First-principles data

RbCu2Te2 (I4/mmm, tetragonal) by phonons alone in r²SCAN, at 300 K => electron λ_mfp (300 K, r2SCAN) 8.0 nm